Formula, Symmetry, Case, Functional, Result
MgSb2Te4(0001) surface, R-3m, -, r2SCAN+rVV10, ionization potential 4.99 eV
neodymium silver germanide NdAg2Ge2, I4/mmm, (103) slab, r2SCAN, surface energy 0.93 J/m²
Hf6CO, P-31c, -, r2SCAN, density 12.94 g/cm³; energy above competing phases 43 meV/atom; cohesive energy 7.13 eV/atom; states at Fermi level 0.23 per eV per atom
cubic RuTe2, -, "temperature: 300, grain: 50", Boltzmann equation in r2SCAN, "mean lattice thermal conductivity at 300 K by the Boltzmann equation in r2SCAN 17.00 W/(m K); lattice thermal conductivity in its worst direction at 300 K by the Boltzmann equation in r2SCAN 17.00 W/(m K); ratio of the best direction's lattice thermal conductivity to the worst's at 300 K by the Boltzmann equation in r2SCAN 1.00; mean width of the phonons, as a share of their frequency, at 300 K by the Boltzmann equation in r2SCAN 0.21 %; share of the lattice thermal conductivity that is tunnelling between modes at 300 K by the Boltzmann equation in r2SCAN 2.01 %; mean lattice thermal conductivity in r2SCAN at 300 K in grains of 50 nm 7.6 W/(m K)"
ScAsSe2S, Pnma, -, evGW0 from r2SCAN, least direct gap by evGW0 2.33 eV
ReB2S4, P-1, -, r2SCAN+rVV10, net magnetic moment 0.00 μB per atom
zirconium germanide ZrGe, Cmcm, spin-orbit: if heavy, isotropic Eliashberg theory in r2SCAN, superconducting temperature by isotropic Eliashberg theory 0.0 K
molybdenum oxide Mo2O3, P6322, -, r2SCAN+U, calculated band gap 2.64 eV
magnesium palladium oxide MgPdO3, P-31c, -, r2SCAN+rVV10, net magnetic moment 0.00 μB per atom
AcCrS3, Pnma, -, HSE06, largest atomic moment 2.74 μB; magnetisation 0.00 T; lead of parallel spins over the best other order -41 meV per magnetic atom
Na6Mg3As4S12, F-43c, NSP calculation, HSE06, formation energy -0.75 eV per atom
tantalum palladium selenide Ta3Pd2Se, P4/nmm, -, r2SCAN, density 13.10 g/cm³; energy above competing phases 82 meV/atom; cohesive energy 6.19 eV/atom; states at Fermi level 0.82 per eV per atom